Compound & System & Theory & Remark & Quadrupole coupling C_Q of ⁷¹Ga [MHz] \\
\hline
InGaZnO4 quenched into the amorphous state at 270 K ps⁻¹ & Ga atom (bonded to 4 O; to 5 O without the defect; 2.07 Å from the defect) at an O vacancy (charge +2; the missing O was bonded to 2 Ga and 1 Zn; nearest metals Ga at 2.1 Å, Ga at 2.7 Å, Zn at 2.7 Å, Ga at 3.4 Å and Zn at 3.9 Å) & HSE06 on r2SCAN geometries & such values missed their lab check; a learned potential made the glass & 10.8 \\